Simulation summary

With PBEsol, we obtain for KNa$_{3}$In$_{2}$Al$_{2}$ (space group P-4m2, No. 115) (+0.5% axial strain in the [110] direction) a mean strain normal to the load axis of -0.133 %.
Calculations on ilmenite TiFeO$_{3}$ (space group R-3, No. 148) (-1% axial strain in the [0001] direction) with PBEsol yield a mean strain normal to the load axis of 0.274 %.